Calculated properties

| crystal | symmetry | system | method | a-axis lattice constant [Å] | length of lattice vector c [Å] | calculated density [g/cc] | mean nearest-neighbour distance [Å] | shortest Sn–neighbor distance in the first coordination shell [Å] | longest Sn–neighbour distance in the first coordination sphere [Å] |
|---|---|---|---|---|---|---|---|---|---|
| CaInSn | P63/mmc | at 0.5 GPa | DFT (r2SCAN) | 5.156 | 6.943 | 5.685 | 3.133 | 2.977 | 3.472 |